Computed values

Li3AsSe4 (P-43m, No. 215)
functional: r²SCAN
ΔH_f: -0.79 eV per atom

NiMn2Cl6 (P2/m, No. 10)
functional: r2SCAN+U+rVV10
ΔH_f: -1.41 eV per atom

Na3Sm2Ru3O12 (P-1, No. 2)
functional: HSE06
ΔH_f: -1.75 eV per atom

orthorhombic CuGeO3
functional: r2SCAN+rVV10
ΔH_f: -1.40 eV per atom

ZrIBr (P21/m, No. 11)
functional: HSEsol
ΔH_f: -1.29 eV per atom

CsNaHg2S3 (Pmm2, No. 25)
functional: r2SCAN+rVV10
ΔH_f: -0.70 eV per atom

CsPO3 (Pbcm, No. 57)
functional: r²SCAN
ΔH_f: -2.43 eV per atom
measured: CsPO3 (phase not stated): formation enthalpy -296.7 kcal/mol (298 K)

Li3B2Cl9 (P-1, No. 2)
functional: r²SCAN
ΔH_f: -1.50 eV per atom

Na6(C2)(CN2)2 (C2/m, No. 12)
functional: r²SCAN
ΔH_f: -0.37 eV per atom

CaC6 (R-3m)
functional: r²SCAN
ΔH_f: -0.06 eV per atom

KFe2Se2 (C2/m, No. 12)
functional: r²SCAN
ΔH_f: -0.67 eV per atom

KCuHfSe3 (P21/m)
functional: r2SCAN+rVV10
ΔH_f: -1.29 eV per atom

DyAsS (Pnma, No. 62)
functional: r²SCAN
ΔH_f: -1.81 eV per atom

lepidocrocite-type VO(OH) (Cmc21, No. 36)
functional: PBE
ΔH_f: -1.78 eV per atom

SbAsP2Se6 (P1, No. 1), without spin polarization
functional: vdW-DF-cx
ΔH_f: -0.08 eV per atom

Na2Mn3S4 (I-42m, No. 121)
functional: r²SCAN
ΔH_f: -1.20 eV per atom

BaSrAu4O4 (I-4m2, No. 119)
functional: r2SCAN+rVV10
ΔH_f: -1.26 eV per atom

LiBF4 (P-43m, No. 215)
functional: PBE
ΔH_f: -2.89 eV per atom
measured: LiBF4 (P3121): formation enthalpy -1876 kJ/mol, or -3.241 eV/atom (298 K)

GaTeCl (P3m1, No. 156)
functional: r2SCAN+rVV10
ΔH_f: -0.84 eV per atom

ZnPtF6 (R-3, No. 148)
functional: HSE06
ΔH_f: -1.87 eV per atom

HfSnF8 (C2/c, No. 15)
functional: r2SCAN+rVV10
ΔH_f: -3.33 eV per atom

KZnP (P-6m2)
functional: LAK
ΔH_f: -0.63 eV per atom

Cs6KO2Br (P-6m2)
functional: r²SCAN
ΔH_f: -1.03 eV per atom

MnF4 (Pmmn, No. 59)
functional: r2SCAN+U
ΔH_f: -2.43 eV per atom
measured: MnF4 (phase not stated): formation enthalpy -1108 kJ/mol (298 K)

double perovskite Ba2InSbO6
functional: r²SCAN
ΔH_f: -2.41 eV per atom

LiMgRh2B (P4/mbm, No. 127)
functional: PBE
ΔH_f: -0.43 eV per atom

RbTaN2 (R-3m, No. 166)
functional: PBE
ΔH_f: -0.68 eV per atom

cubic ReO3
functional: PBE
ΔH_f: -1.67 eV per atom
measured: formation enthalpy -605 kJ/mol (298 K)

TaVC2 (P63/mmc, No. 194)
functional: r²SCAN
ΔH_f: -0.50 eV per atom

MoAu2Al7 (I4/mmm, No. 139)
functional: r²SCAN
ΔH_f: -0.29 eV per atom

RbFe(O2)(S2O6) (P2/m, No. 10)
functional: HSE06
ΔH_f: -1.22 eV per atom

vacancy-ordered double perovskite Cs2PbCl6 (Fm-3m, No. 225)
functional: PBE
ΔH_f: -1.39 eV per atom